Simulation summary

| compound | space group | theory | lowest ω$_{opt}$(Γ) (< 0 if imaginary) [cm^-1] |
|---|---|---|---|
| Rb$_{4}$KF$_{5}$ | I4/mmm | PBEsol | 36.85 |
| SrPdSi3 | I4mm | PBEsol | 127.7 |
| Co$_{4}$Ni$_{5}$ | I4/mmm | EAM (force field) | 172.3 |
| Zn$_{3}$STe$_{2}$ | Imm2 | PBEsol | 54.15 |